Computed values

We ran HSE12s on CuPt2Mo (space group P4/mmm) and found that its elastic constant C13 is 175.7 GPa, its elastic constant C33 is 305.0 GPa, its elastic constant C44 is 132.2 GPa, its Poisson's ratio (Hill average) is 0.286, its longitudinal speed of sound in a polycrystal is 4.900 km/s and its transverse speed of sound in a polycrystal is 2.680 km/s.
When CuNb (space group P63/mmc) is calculated with HISS, the elastic constant C13 is 125.5 GPa, the elastic constant C33 is 255.8 GPa, the elastic constant C44 is 67.55 GPa, the Poisson's ratio (Hill average) is 0.377, the longitudinal speed of sound in a polycrystal is 5.303 km/s and the transverse speed of sound in a polycrystal is 2.357 km/s.
When KBe4Sb3 (space group P4/mmm) is calculated with HSE06 hybrid DFT, the elastic constant C13 is 16.34 GPa, the elastic constant C33 is 53.38 GPa, the elastic constant C44 is 11.66 GPa, the Poisson's ratio (Hill average) is 0.316, the longitudinal speed of sound in a polycrystal is 3.673 km/s and the transverse speed of sound in a polycrystal is 1.904 km/s.
We ran HSE06 hybrid DFT on BeRbP (space group P-6m2) and found that its elastic constant C13 is 7.12 GPa, its elastic constant C33 is 86.73 GPa, its elastic constant C44 is 20.14 GPa, its Poisson's ratio (Hill average) is 0.202, its longitudinal speed of sound in a polycrystal is 5.447 km/s and its transverse speed of sound in a polycrystal is 3.329 km/s.
When Co2VTiAs2 (space group P-4m2) is calculated with DFT (PBEsol), the elastic constant C13 is 129.1 GPa, the elastic constant C33 is 290.4 GPa, the elastic constant C44 is 87.09 GPa, the largest spin moment on one atom is 0.903 μB, the Poisson's ratio (Hill average) is 0.298 and the longitudinal speed of sound in a polycrystal is 6.369 km/s.
We ran DFT (PBEsol) on AgAlSeS (space group P3m1) and found that its elastic constant C13 is 53.55 GPa, its elastic constant C33 is 175.7 GPa, its elastic constant C44 is 18.55 GPa, its Poisson's ratio (Hill average) is 0.341, its longitudinal speed of sound in a polycrystal is 4.711 km/s and its transverse speed of sound in a polycrystal is 2.314 km/s.
We ran DFT (PBEsol) on Cu4ZrTe4 (space group I-42m) and found that its elastic constant C13 is 47.97 GPa, its elastic constant C33 is 101.1 GPa, its elastic constant C44 is 32.39 GPa, its Poisson's ratio (Hill average) is 0.294, its longitudinal speed of sound in a polycrystal is 3.916 km/s and its transverse speed of sound in a polycrystal is 2.114 km/s.
We ran DFT (PBEsol) on La2Cr2O3Te2 (space group I4/mmm) (remark: not the ground state) and found that its elastic constant C13 is 42.63 GPa, its elastic constant C33 is 74.98 GPa, its elastic constant C44 is 43.95 GPa, its largest spin moment on one atom is 2.478 μB, its Poisson's ratio (Hill average) is 0.254 and its longitudinal speed of sound in a polycrystal is 3.866 km/s.
When Bi3O4I (space group P4/mmm) is calculated with DFT-LDA, the elastic constant C13 is 40.36 GPa, the elastic constant C33 is 80.98 GPa, the elastic constant C44 is 31.51 GPa, the Poisson's ratio (Hill average) is 0.275, the longitudinal speed of sound in a polycrystal is 3.680 km/s and the transverse speed of sound in a polycrystal is 2.049 km/s.
We ran DFT (PBEsol) on KLiCdO2 (space group P3m1) and found that its elastic constant C13 is 44.16 GPa, its elastic constant C33 is 118.1 GPa, its elastic constant C44 is 35.10 GPa, its Poisson's ratio (Hill average) is 0.279, its longitudinal speed of sound in a polycrystal is 4.928 km/s and its transverse speed of sound in a polycrystal is 2.728 km/s.
When ordered Cs0.5Rb0.5NaS (space group P4mm) is calculated with SG4, the elastic constant C13 is 17.14 GPa, the elastic constant C33 is 32.52 GPa, the elastic constant C44 is 9.93 GPa, the Poisson's ratio (Hill average) is 0.280, the longitudinal speed of sound in a polycrystal is 3.436 km/s and the transverse speed of sound in a polycrystal is 1.901 km/s.
We ran DFT (PBEsol) on CsSbTeO6 (space group P312) and found that its elastic constant C13 is 17.24 GPa, its elastic constant C33 is 50.25 GPa, its elastic constant C44 is 12.07 GPa, its Poisson's ratio (Hill average) is 0.302, its longitudinal speed of sound in a polycrystal is 4.157 km/s and its transverse speed of sound in a polycrystal is 2.213 km/s.
When AlHgSI (space group P3m1) is calculated with DFT-LDA, the elastic constant C13 is 10.87 GPa, the elastic constant C33 is 35.11 GPa, the elastic constant C44 is 7.07 GPa, the Poisson's ratio (Hill average) is 0.283, the longitudinal speed of sound in a polycrystal is 2.812 km/s and the transverse speed of sound in a polycrystal is 1.548 km/s.
When Al2B4N5P (space group R3) is calculated with r2SCAN meta-GGA, the elastic constant C13 is 85.15 GPa, the elastic constant C33 is 349.7 GPa, the elastic constant C44 is 91.25 GPa, the Poisson's ratio (Hill average) is 0.239, the longitudinal speed of sound in a polycrystal is 11.37 km/s and the transverse speed of sound in a polycrystal is 6.659 km/s.
We ran DFT (PBEsol) on AlZn3ScO6 (space group R3m) and found that its elastic constant C13 is 116.5 GPa, its elastic constant C33 is 287.0 GPa, its elastic constant C44 is 45.97 GPa, its Poisson's ratio (Hill average) is 0.348, its longitudinal speed of sound in a polycrystal is 7.046 km/s and its transverse speed of sound in a polycrystal is 3.405 km/s.
We ran DFT (PBEsol) on CaCu2Si (space group R-3m) and found that its elastic constant C13 is 24.22 GPa, its elastic constant C33 is 100.6 GPa, its elastic constant C44 is 18.42 GPa, its Drude plasma energy (mean over directions) is 5.412 eV, its Drude plasma energy (in the basal plane) is 6.140 eV and its Drude plasma energy (along c) is 3.530 eV.